Calculated properties

Compound; Symmetry; System; Theory; Remark; Result
amorphous In-Ga-Zn oxide (In:Ga:Zn = 1:4:1); -; Ga atom (bonded to 4 O at 1.81 to 1.94 Å), defect-free, quenched sample 4; r2SCAN with semicore states; "such values missed their lab check; a learned potential made the glass"; quadrupole interaction constant C_Q of the ⁷¹Ga nucleus 21.5 MHz
β-Si3N4; P63/m; C on Si's site, net spin 1 μB at charge -3 and 0 μB at charge -4; DD-r2SCAN; "one charge is never the lowest (negative U); it has rearranged away from the named sites; the same atoms are lower as another defect; an unsure charge correction; such values missed their lab check"; PL FWHM (0 K, hole capture, initial charge -4) 0.64 eV
atomic Cl on the (100) facet of CoSi with mixed Co/Si termination in the presence of 1.9 Cp ligands per square nanometre; -; supercell area of 1.56 nm²; rev-vdW-DF2; -; "sum of net atomic Bader charges over the adsorbate -0.57 e; work-function difference between the surface with and without the adsorbate 0.30 eV; highest-frequency harmonic mode of the adsorbate 253 1/cm"
amorphous In-Ga-Zn oxide (In:Ga:Zn = 2:3:1); -; "O atom (bonded to 2 In and 1 Ga; 3.58 Å from the defect) at interstitial H (charge +1; as a hydroxyl; nearest metals Zn at 2.3 Å, Zn at 2.4 Å, Ga at 2.4 Å, Ga at 2.5 Å and In at 3.0 Å)"; LAK on r2SCAN geometries; "such values missed their lab check; a learned potential made the glass"; oxygen-17 quadrupolar coupling C_Q 5.03 MHz
low quartz (SiO2); -; Hf substitutional on Si next to a Hf substitutional on Si, charge -1, spin 1/2, about C1 symmetry, nucleus: Hf with 4 O at 1.95 to 1.98 Å, part of the defect and with the most spin; DD-PBE0 on HSE06 geometries; "hardly checked against measurements for such a metal; the orbital term is left out, and may be large; the isotropic part lacks core polarization"; "isotropic hyperfine coupling constant of ¹⁷⁷Hf 362 MHz; axial part (A∥ − A_iso)/2 of the ¹⁷⁷Hf hyperfine tensor 11.8 MHz"
amorphous In-Ga-Zn oxide (In:Ga:Zn = 1:3:2); -; "O atom (bonded to 2 In and 2 Zn; 2.95 Å from the defect) at interstitial H (charge -1; as a hydroxyl; nearest metals Ga at 2.3 Å, Zn at 2.5 Å, Zn at 3.0 Å, In at 3.2 Å and Zn at 3.4 Å)"; LAK on r2SCAN geometries; "such values missed their lab check; a learned potential made the glass; metals trap two of the electrons, and in HSE06 such forms are almost never as stable as charge +1"; oxygen-17 quadrupolar coupling C_Q -1.47 MHz
p(2×2)-O on Ru(0001) at a quarter monolayer in hcp hollows; -; "band of the Hf-N stretch of N bonded to two C and Hf (mixed with the rock of CH3 bonded to N; the higher in wavenumber of 2 such; one mode per cell) at the reacting site after the step Hf(NMe2)4 → Hf(NMe2)3* + NMe2*, 1.0 nm² surface cell"; DFT-PBEsol; "such values missed their lab check in r2SCAN+rVV10; the product may have lower forms"; harmonic frequency 521 1/cm
orthorhombic IrSi; #62; Na substitutional on Si; DFT-r2SCAN; -; "Bader charge on Na 0.75 e; local magnetic moment on Na 0 μ_B; defect relaxation volume 6.1 Å^3; shortest Na-Ir interatomic distance 2.64 Å; shortest Na-Si interatomic distance 2.79 Å"
tetragonal Nb4N3; #139; Os substitutional on Nb, lowest-energy inequivalent site, rich limits bounded by the elemental phases or spontaneous vacancy formation, competing compounds not considered; PBEsol on r2SCAN geometries; not checked against measurements; "heat of solution of bulk osmium at the Nb-rich limit 2.91 eV; heat of solution of bulk osmium at the N-rich limit 0.87 eV"
hydroxyl-terminated wurtzite ZnO(0001) with bridging OH at a surface density of 5.6 nm⁻²; -; "Sn atom (in C7H19N2Sn; bonded to 2 N and C, and to 2 O of the surface) of the adsorbed product of the step O-H* + Sn(iPr)(NMe2)3 → O-Sn(iPr)(NMe2)2* + HNMe2, adsorbate coverage of 0.92 per nm²"; r2SCAN ΔSCF on r2SCAN+rVV10 geometries; "not checked against measurements; the slab has an unscreened polarization field; the product may have lower forms"; "core-level Sn 3d5/2 binding-energy shift (relative to Sn bonded to 3 N and C in gaseous Sn(iPr)(NMe2)3) -1.79 eV; initial-state part of the Sn 3d5/2 shift (relative to Sn bonded to 3 N and C in gaseous Sn(iPr)(NMe2)3) -0.76 eV; final-state (screening) part of the Sn 3d5/2 shift (relative to Sn bonded to 3 N and C in gaseous Sn(iPr)(NMe2)3) -1.03 eV"
monoclinic HfO2; P21/c; interstitial W, net spin 1 μB at charge +1 and 0 μB at charge 0; DD-r2SCAN; the spin is unsure; "mass-weighted displacement ΔQ between charge states +1 and 0 2.76 amu^½ Å; maximum ionic displacement between the +1 and 0 charge states 0.15 Å"
4-atom antimony cluster on the (111) surface of platinum; -; before reaction with the surface; DFT-PBEsol; "the same calculation in r2SCAN+rVV10 missed its lab check; a larger cell may hold a lower, longer shape"; relative energy of the upright or heaped isomer with respect to the flat-lying isomer 2.81 eV
an O vacancy holding one H in amorphous In-Ga-Sn oxide (In:Ga:Sn = 4:1:1); -; mean over sites; HISS; "a learned potential made the glass; not checked against measurements; leaves out levels buried in the valence band, so may be too shallow; some of its traps are shallow in r2SCAN, and may ionise in a larger cell"; occupied KS defect level relative to the CBM, charge state -1 -1.20 eV
an O vacancy near the interface of SiO2 on the polar faces of GaN; -; 3.0 Å into the amorphous SiO2 from interface 1, the Ga face, (0001), of GaN against SiO2, total charge 0, reaction: among the atoms of Si-Si + a free H atom, a step that breaks Ga-O and forms Si-H; HISS; "one path at one site in one model; the start was held apart, and is no minimum; not checked against measurements"; E_init relative to the isolated neutral site and a free H atom -1.04 eV
C; Fd-3m; Tc on C's site, charge +1, spin 1, about Td symmetry, nucleus: C with 4 C at 1.54 Å, 3.57 Å from the atom with the most spin, mean of 6 alike; r2SCAN on HSE06 geometries; in a test radical the isotropic part was over 25% off the all-electron value; "isotropic ¹³C hyperfine coupling constant 0.15 MHz; ¹³C anisotropic hyperfine parameter b (A∥ = a + 2b) 0.45 MHz"
clean GaN(10-10) surface; -; ordered monolayer of the sulfonic acid C18H38O3S (R-SO3H → RSO3* + H*, R = octadecyl, H* on a surface anion), packing density 4.06 molecules/nm², 2 per supercell; BEEF-vdW on rev-vdW-DF2 geometries; not checked against measurements; reaction energy per molecule relative to the uncoated surface and gas-phase molecules (negative = favorable) -4.24 eV